First-principles data

At the HSE06 hybrid DFT level, polar orthorhombic (Pca21) Hf0.5Zr0.5O2 with Er on 6.25% of the cation sites and compensating vacancies on 1.56% of the O sites (stress-free, one quasi-random Hf15Zr15Er2O63 cell) (remark: not checked against measurements) shows an ε∞ (mean) of 4.49. According to transition-state theory on ωB97M-V//r2SCAN+rVV10 with a CCSD(T) cluster correction, the etch step (*Si)2(*SiH)SiH + H2O(g) + H2O(g) → (*Si)2SiH(OH) + *SiH2 + H2O(g) (H2O breaking the Si-Si dimer bond, with a second H2O as the proton's relay) on Si(100)-(2×1), with one H on each dimer atom (1.18 nm² cell) (remark: r2SCAN+rVV10 missed its lab check on barriers) has a lg(k/s⁻¹) at 25 °C, reactant already adsorbed of -12.5, a lg(k/s⁻¹) at 250 °C, reactant already adsorbed of -2.9 and a lg(k/s⁻¹) at 600 °C, reactant already adsorbed of 2.0. According to r2SCAN meta-GGA, a C_O center in monoclinic gallium(III) oxide (at the O site with 3 Ga neighbors (average distance 1.87 Å), spin moment 1 μB in the +1 charge state and 0 μB in the 0 charge state) (remark: one charge is never the lowest (negative U); such barriers missed their lab check, and real ones can be far lower) has an electron capture barrier Eb (classical, CCD, initial charge state q = +1) of 0.05 eV and an Eb (Marcus), electron capture, q = +1 of 0.10 eV. According to CCSD(T)//ωB97X-D3(BJ), the gas-phase dissociative electron attachment e⁻ + SiH3(nBu) → SiH3⁻ + nBu (remark: not checked against measurements) has an Eth (thermochemical, 0 K) of 2.24 eV. According to ωB97M-V//ωB97X-D3(BJ), the gas-phase dissociation HONO⁻ → N(OH) + O⁻ (parent molecule: nitrous acid) (remark: not checked against measurements) has a ΔE of dissociation at 0 K of 4.35 eV. At the GGA-PBEsol level, randomly placed Ir atoms on Al sites in cubic AlIr (Pm-3m) (6.1 defects per 100 lattice sites, i.e. 12% of the Al sublattice) (remark: a cell changed shape, which a film might not allow) shows a DOS at EF of 0.35 states/(eV atom). According to HSE06 hybrid DFT, a Ta_Al center in monoclinic Al7N8Sc (Cm) (chemically ordered alloy, 2a site, 4 N neighbors, mean bond length 1.91 Å) (remark: spin-orbit coupling matters here, and is left out; less sure for a partly filled d or f shell; a charge may not be stable; the host's gap may be too narrow) has a (2−/−) charge transition level above the VBM of 5.33 eV and a (2−/−) charge transition level below the CBM of 0.04 eV. According to a collision-limit estimate on PBE0-D3(BJ), the gas-phase reaction W(PF3)4 → W(PF3)3 + PF3 (remark: not checked against measurements) has a log10 of the upper-bound first-order rate constant (s⁻¹) in the high-pressure limit at 200 °C of -1.4, a log10 of the upper-bound first-order rate constant (s⁻¹) in the high-pressure limit at 300 °C of 2.2 and a log10 of the upper-bound first-order rate constant (s⁻¹) in the high-pressure limit at 400 °C of 4.6. According to GGA-PBEsol, P42/nmc tetragonal ZrO2, Gd on 6.25% of cation sites, compensating O vacancies on 1.56% of O sites (epitaxial constraint: polar phase (001), biaxial strain +2%, orientation of lowest energy for this phase, 1 SQS, Zr30Gd2O63) (remark: the same calculation in r2SCAN+rVV10 missed its lab check; the tetragonal cell is distorted, and is tetragonal only on average; functionals disagree widely) has a direction-averaged clamped-strain static permittivity of 32.8, an out-of-plane static permittivity at fixed strain, fourfold axis in plane of 32.4, a minimum principal value of the static relative permittivity tensor at fixed strain of 19.5, an intermediate principal value of the clamped static dielectric tensor of 31.9 and a highest principal static relative permittivity at constant strain of 46.8. According to HSE06 on r2SCAN geometries, an O atom (bonded to 1 In, 2 Ga and 1 Zn at 1.88 to 2.16 Å) in underdense amorphous InGaZnO4 of density 5.53 g/cm³ (pristine, quenched model 3) (remark: such values missed their lab check; a learned potential made the glass) has a ¹⁷O quadrupolar coupling constant C_Q of 2.38 MHz. At the r2SCAN meta-GGA level, InAs (space group F-43m) doped with 5.6×10²⁰ cm⁻³ Si occupying 3.12% of the In sublattice (periodic supercell, dopant charge state q = 0, undoped r2SCAN+rVV10 cell parameters, site point group -43m) (remark: not checked against measurements) shows a mean nearest-neighbour distance of silicon of 2.418 Å, an off-centre displacement of silicon of 0.00 Å and a mean bond distance between the atom to be replaced and its first neighbours in the perfect host crystal of 2.634 Å. At the scalar-relativistic r2SCAN level, a neutral Mg atom interacting with a neutral Cd atom in vacuum (lowest electronic state found, interaction energy divided by the bare nuclear Coulomb repulsion) (remark: not checked against measurements) shows a ratio of the interatomic potential to the unscreened nuclear Coulomb repulsion at 1.8 Å of 0.00120, a ratio of the interatomic potential to the unscreened nuclear Coulomb repulsion at 2 Å of 0.000708, a ratio of the interatomic potential to the unscreened nuclear Coulomb repulsion at 2.2 Å of 0.000402, a ratio of the interatomic potential to the unscreened nuclear Coulomb repulsion at 2.4 Å of 0.000209, a ratio of the interatomic potential to the unscreened nuclear Coulomb repulsion at 2.6 Å of 9.14e-05 and a ratio of the interatomic potential to the unscreened nuclear Coulomb repulsion at 2.8 Å of 2.19e-05. At the r2SCAN meta-GGA level, an O atom (bonded to 2 Si at 1.60 to 1.63 Å with an angle of 148°; 4.4 Å into the amorphous SiO2 from the electrode's outer plane) in a stack of junction of amorphous HfO2 and amorphous SiO2 between TiN(001) slabs with its oxygen content raised by 1.7 atoms per square nanometer (remark: one small model of the interface) shows an O Bader charge (ground state) of -1.68 e and an electron gain Δn at the core-hole site (bands within ~1 eV of EF) of 0.00. At the r2SCAN+rVV10//rev-vdW-DF2 level, Al(CH3)2Cl adsorbed on Al-terminated θ-CuAl2(001) precovered with 2.2 acac per nm² (1.83 nm² cell, acac: acetylacetonate) (remark: the same calculation in rev-vdW-DF2 missed its lab check on clean surfaces; the surface itself rearranges; the layer has a lower arrangement that the search missed) shows a ΔE_ads (negative for stable adsorption) of -1.57 eV. According to DD-r2SCAN, a vacancy of In in CuAu-I ordered InGaAs2 (P-4m2) (net spin 1 μB at charge 0 and 2 μB at charge -1) (remark: from an extrapolated curve; such barriers missed their lab check, and real ones can be far lower) has a classical h⁺ capture barrier (CCD curve crossing, q_initial = -1) of 0.04 eV and a ΔEb for h⁺ capture (Marcus), initial charge state -1 of 0.04 eV. At the rev-vdW-DF2 level, SiI3/δ-Ni2Si(100) (Ni-terminated, axes b < a < c) (remark: some starts fell apart, so it may be short-lived) shows an adsorbate net charge from Bader charge analysis of 0.01 e, an adsorption-induced work function change at a coverage of one adsorbate per 1.05 nm² of -0.07 eV and a harmonic ν_max of the adsorbate of 385 cm^-1.